DFT results

Q: What does DFT-HSE06 give for cubic potassium cesium antimonide?
A: The calculated band gap Eg is 1.77 eV.
In the lab, CsK2Sb (Fm-3m) shows a band gap of 1.0 eV.

Q: What does r²SCAN+rVV10 give for orthorhombic Bi4O4Sb5Ta16Y4 (space group #65)?
A: The calculated band gap Eg is 0.00 eV.

Q: What does DD-r²SCANH give for trigonal KLi4Na3O8 (space group #164)?
A: The calculated band gap Eg is 6.11 eV.

Q: What does DFT-HSE06 give for monoclinic Ga2P2Sr (space group #10)?
A: The calculated band gap Eg is 1.03 eV.

Task: estimate the DFT-r2SCAN result for cubic PbPtTi6 (space group #200).
Answer: calculated band gap Eg 0.00 eV

Task: estimate the r²SCAN+rVV10 result for orthorhombic Ba5Cu4Pd4 (space group #51).
Answer: calculated band gap Eg 0.00 eV

Q: What does DFT-HSE06 give for cubic ETO (space group #221)?
A: The calculated band gap Eg is 0.62 eV.

Q: What does r²SCAN+rVV10 give for Nb2O3F3 (space group I213)?
A: The calculated band gap Eg is 0.00 eV.